Calculated properties

- zinc-blende InP, biaxial ε_∥ = +1.5%, (001) plane: Vashishta (force field) strain energy 3.272 meV per atom, average in-plane normal stress (+ tensile, − compressive) 1.364 GPa
- GeSi₂O₆ (C222, orthorhombic), [100] axis strained uniaxially by -0.8%: PBE strain energy 0.405 meV per atom, uniaxial stress (tension positive) -0.949 GPa
- ordered Sc₀.₅In₀.₂₅Al₀.₂₅N (C2/m, monoclinic), [100] axis strained uniaxially by +1.6%: PBE strain energy 2.931 meV per atom, uniaxial stress (tension positive) 5.341 GPa
- ordered Ga₀.₂₅Al₀.₇₅N (R3̄m, rhombohedral), biaxial ε_∥ = -0.75%, (112̄0) plane: PBE strain energy 1.985 meV per atom, average in-plane normal stress (+ tensile, − compressive) -4.718 GPa
- Ni₄Co₂FeMn (Pmm2, orthorhombic), [001] axis strained uniaxially by +0.5%: PET-OMat-S (machine-learned potential) strain energy 0.111 meV per atom, uniaxial stress (tension positive) 0.640 GPa
- ZrGeO₄ (Cmmm, orthorhombic), under uniaxial strain of +3% in the [100] direction, other dimensions fixed: rigid-ion Morse (force field) strain energy 14.45 meV per atom, uniaxial stress (tension positive) 13.29 GPa
- ordered In₀.₅Ga₀.₅Se₀.₇₅Te₀.₂₅ (Cm, monoclinic), biaxially strained by +3% in the (100) plane, cell otherwise fixed: PBE+D3(BJ) strain energy 13.66 meV per atom, average in-plane normal stress (+ tensile, − compressive) 2.421 GPa
- ordered AlP₀.₅As₀.₅ (R3m, rhombohedral), biaxial ε_∥ = +2.4%, (0001) plane: PBE strain energy 12.62 meV per atom, average in-plane normal stress (+ tensile, − compressive) 3.710 GPa
- ZnCd₂SeTe₂ (Imm2, orthorhombic), biaxially strained by +3% in the (100) plane, cell otherwise fixed: PBEsol strain energy 16.55 meV per atom, average in-plane normal stress (+ tensile, − compressive) 2.872 GPa
- ordered In₀.₅Ga₀.₅S₀.₂₅Se₀.₇₅ (P3m1, trigonal), biaxial ε_∥ = -2%, (0001) plane: PBE+D3(BJ) strain energy 6.251 meV per atom, average in-plane normal stress (+ tensile, − compressive) -2.002 GPa
- ordered HgS₀.₇₅Te₀.₂₅ (I4̄2m, tetragonal), biaxial ε_∥ = -1.2%, (001) plane: Stillinger-Weber (force field) strain energy 1.714 meV per atom, average in-plane normal stress (+ tensile, − compressive) -0.848 GPa
- ScIn₃O₆ (R3, rhombohedral), biaxial ε_∥ = -2.25%, (0001) plane: PBE strain energy 12.74 meV per atom, average in-plane normal stress (+ tensile, − compressive) -6.970 GPa
- Pt₃Ni₃Zr₄Hf₂Ge₆ (P4̄m2, tetragonal), sheared by +2.25% between the [100] and [001] axes: r2SCAN+SOC (remark: doubtful: it includes the strain energy of another functional's geometry) strain energy 2.522 meV per atom
- RuCoNiSi6 (P3m1), +1.5% shear strain between [11-20] and [0001]: SevenNet-l3i5 (machine-learned potential) strain energy 0.326 meV per atom, shear stress 0.511 GPa
- SnPbSr₂O₆ (C2/m, monoclinic), biaxially strained by +4.5% in the (001) plane, cell otherwise fixed: PBE strain energy 41.49 meV per atom, average in-plane normal stress (+ tensile, − compressive) 9.218 GPa
- Ti₂BiNaO₆ (P4mm, tetragonal), biaxial ε_∥ = +1.5%, (001) plane: LDA strain energy 3.422 meV per atom, average in-plane normal stress (+ tensile, − compressive) 3.365 GPa
- ordered Sn₀.₅Si₀.₅O₂ (Cmmm, orthorhombic), biaxially strained by +2.4% in the (001) plane, cell otherwise fixed: LDA strain energy 17.71 meV per atom, average in-plane normal stress (+ tensile, − compressive) 11.21 GPa
- TaScO₄ (Pc, monoclinic), biaxial ε_∥ = -2%, (010) plane: r2SCAN strain energy 7.698 meV per atom, average in-plane normal stress (+ tensile, − compressive) -5.315 GPa
- ordered ScIn₀.₅Ga₀.₅O₃ (P3̄m1, trigonal), biaxial ε_∥ = +0.8%, (0001) plane: MACE-MPA-0+D3(BJ) (machine-learned potential) strain energy 1.759 meV per atom, average in-plane normal stress (+ tensile, − compressive) 2.807 GPa
- ordered In₀.₇₅Al₀.₂₅N (Pm, monoclinic), biaxial ε_∥ = -3%, (001) plane: GFN1-xTB (tight binding) strain energy 12.84 meV per atom, average in-plane normal stress (+ tensile, − compressive) -4.284 GPa
- TiO2-II (Pbcn), +0.5% uniaxial strain along [001]: vdW-DF-C09 strain energy 0.219 meV per atom, uniaxial stress (tension positive) 1.338 GPa
- NiPdSi₂ (P2₁/m, monoclinic), biaxial ε_∥ = -0.5%, (001) plane: PET-OMAD-S (machine-learned potential) strain energy 0.473 meV per atom, average in-plane normal stress (+ tensile, − compressive) -1.138 GPa
- C (R3̄m, rhombohedral), biaxial ε_∥ = -1%, (0001) plane: GFN1-xTB (tight binding) strain energy 8.263 meV per atom, average in-plane normal stress (+ tensile, − compressive) -15.76 GPa
- Ti₂LaKO₆ (Amm2, orthorhombic), sheared by +3.6% between the [001] and [100] axes: PBE strain energy 4.298 meV per atom, shear stress 3.171 GPa
- ZrSe₂ (P3̄m1, trigonal), under uniaxial strain of +2% in the [11̄00] direction, other dimensions fixed: MACE-MPA-0+D3(BJ) (machine-learned potential) strain energy 3.183 meV per atom, uniaxial stress (tension positive) 2.033 GPa
- CrIn₂O₆ (P3̄1m, trigonal), [0001] axis strained uniaxially by -3%: MACE-MPA-0+D3(BJ) (machine-learned potential) strain energy 4.283 meV per atom, uniaxial stress (tension positive) -3.629 GPa
- W₃Nb₂C₂N₃ (P6̄m2, hexagonal), biaxially strained by +2% in the (0001) plane, cell otherwise fixed: MACE-MPA-0 (machine-learned potential) strain energy 16.78 meV per atom, average in-plane normal stress (+ tensile, − compressive) 11.90 GPa
- Gd₂O₂Se (P3̄m1, trigonal), under uniaxial strain of +1.5% in the [0001] direction, other dimensions fixed: SevenNet-l3i5+D3(BJ) (machine-learned potential) strain energy 2.134 meV per atom, uniaxial stress (tension positive) 2.534 GPa
- ordered GaAs₀.₂Sb₀.₈ (I4̄m2, tetragonal), biaxial ε_∥ = +1%, (110) plane: MACE-MPA-0 (machine-learned potential) strain energy 1.167 meV per atom, average in-plane normal stress (+ tensile, − compressive) 0.651 GPa
- 2H-SiC, biaxial ε_∥ = +0.75%, (101̄0) plane: PBEsol+D3(BJ) strain energy 1.691 meV per atom, average in-plane normal stress (+ tensile, − compressive) 4.156 GPa
- In₂ZnS₄ (Fd3̄m, cubic), under uniaxial strain of +1.6% in the [111] direction, other dimensions fixed: LDA strain energy 2.156 meV per atom, uniaxial stress (tension positive) 2.229 GPa
- VNaS₂ (C2/m, monoclinic), biaxial ε_∥ = +1.5%, (001) plane: MACE-MPA-0 (machine-learned potential) strain energy 1.639 meV per atom, average in-plane normal stress (+ tensile, − compressive) 0.948 GPa